Computed values

Task: estimate the harmonic transition-state theory on RPBE//rev-vdW-DF2 result for the reaction SiClOC(CH3)(CHC(CH3)(O))* → acac* + SiCl* on Sc/Si-terminated ScSi(010) (axes c < a < b) (acac: acetylacetonate) (remark: the program warned about an electronic state; the path may rise further; only an estimate, as no saddle converged; further bonds break past the saddle).
Answer: log10 of the forward rate constant in s⁻¹ (200 °C) 12.4, log10 of the forward rate constant in s⁻¹ (300 °C) 12.4 and log10 of the forward rate constant in s⁻¹ (400 °C) 12.4

Q: What does DFT (r2SCAN) give for an O atom (bonded to 1 In, 2 Ga and 1 Zn; 2.56 Å from the defect) at an O vacancy (charge 0; the missing O was bonded to 1 In and 2 Ga; nearest metals Ga at 1.4 Å, Ga at 1.7 Å, In at 2.3 Å, Ga at 3.5 Å and Zn at 3.6 Å) in amorphous oxide with a metal composition of In:Ga:Zn = 2:3:1 (remark: not checked against measurements; a learned potential made the glass; with the core hole its sign may differ)?
A: The initial-state O 1s binding-energy shift (relative to its element's mean in the defect-free film) is 0.54 eV and the initial-state O 1s binding-energy shift (relative to the same atom without the defect) is 0.24 eV.

Q: What does r2SCAN+rVV10 give for wurtzite Al0.67Sc0.33N with B on 16.7% of the cation sites ((0001) film at -2% biaxial strain, one quasi-random Al24Sc16B8N48 cell)?
A: The volume per cation site is 21.34 Å³, the c/a ratio is 1.571, the mean internal parameter u is 0.3994 and the mean in-plane stress (positive if tensile) is -6.3 GPa.

Task: estimate the HISS result for N on O's site with added F near the interface of amorphous SiO2 on amorphous InGaZnO4 (model 2) (3.5 Å into the amorphous InGaZnO4 from interface 1) (remark: one site in one model; a metastable level in HSE06; includes a wider rearrangement of the stack; the same calculation in HSE06 missed its lab check).
Answer: transition level above valence band of amorphous InGaZnO4 (-1/-2) 1.95 eV